Computed values

Zn₄Zr₃ in I4/mmm by r²SCAN -> permittivity at 633 nm (ε1) -0.08, permittivity at 633 nm (ε2) 19
CrNi9Zn2 in P4/mmm by r²SCAN -> permittivity at 633 nm (ε1) -18, permittivity at 633 nm (ε2) 27
TaHf₂Ca₃N₆ in C2/m by r²SCAN -> permittivity at 633 nm (ε1) 4.6, permittivity at 633 nm (ε2) 0.39
Al₂GaPdSc₄ in R3̄m by r²SCAN -> permittivity at 633 nm (ε1) 2.4, permittivity at 633 nm (ε2) 18
Sc5Ni4Si6 in Immm by r²SCAN -> permittivity at 633 nm (ε1) 8.5, permittivity at 633 nm (ε2) 21
ScCuIn in Pmma by r²SCAN -> permittivity at 633 nm (ε1) -3.0, permittivity at 633 nm (ε2) 21
FrZnSbTe3 in Cmcm by r2SCAN+rVV10 -> permittivity at 633 nm (ε1) 12, permittivity at 633 nm (ε2) 4.4
TlCa₂N in Cmcm by r²SCAN -> permittivity at 633 nm (ε1) 1.1, permittivity at 633 nm (ε2) 8.9
LaPdCuP2 in I-4m2 by r²SCAN -> permittivity at 633 nm (ε1) 6.1, permittivity at 633 nm (ε2) 15
NbZrGeC in P3̄m1 by r²SCAN -> permittivity at 633 nm (ε1) 6.5, permittivity at 633 nm (ε2) 19
In₆Pt₄Ca in P6̄m2 by r²SCAN -> permittivity at 633 nm (ε1) -13, permittivity at 633 nm (ε2) 15
YPd4Sn in C2/m by r²SCAN -> permittivity at 633 nm (ε1) -3.6, permittivity at 633 nm (ε2) 16
Ca3Ni2Sn7 in Cmmm by r²SCAN -> permittivity at 633 nm (ε1) -3.1, permittivity at 633 nm (ε2) 16
Zn₂LaBaGe₂ in P3̄m1 by r²SCAN -> permittivity at 633 nm (ε1) 1.4, permittivity at 633 nm (ε2) 18
Pd3Ga2 in R-3m by r²SCAN -> permittivity at 633 nm (ε1) -9.2, permittivity at 633 nm (ε2) 13
Au₅SrBa₄ in P4/mmm by r²SCAN -> permittivity at 633 nm (ε1) -2.5, permittivity at 633 nm (ε2) 5.8